Q: What does HSE06 hybrid DFT give for the (11-20) Ir<sub>2</sub>RhCo<sub>3</sub> surface in P3m1 (3.9 Å thick layer)?
A: The computed E<sub>gap</sub> is 0.00 eV.

Task: estimate the r2SCAN meta-GGA result for the (001) surface of Ba5P4 in Cmce (16.7 Å film).
Answer: specific surface energy 0.44 J/m²

Q: What does DFT-LDA give for silicon at the aluminum position (site 1 of 2) in Sc<sub>3</sub>In<sub>2</sub>Al<sub>3</sub>N<sub>8</sub> in P2/m (1 out of 6)?
A: The computed largest gap near E<sub>F</sub> is 1.526 eV and the computed energy separation between the highest filled and lowest empty states is 0.000 eV.

Q: What does r²SCAN+D3(BJ) give for a sheet of Zr<sub>2</sub>SSe<sub>3</sub> in Pmn2<sub>1</sub> (number of layers: 1)?
A: The CBM depth below vacuum is 5.17 eV.